Within DFT-HSE06, the point defect Ni_In in amorphous indium-gallium-zinc-oxygen (14.3 at.% In, 14.3 at.% Ga, 14.3 at.% Zn and 57.1 at.% O) (⟨…⟩ over sites) (remark: this method failed its lab check; a learned potential made the glass; only 2 of 6 sites gave a value) is found to have an effective correlation energy U_eff at q = 0 of 0.89 eV.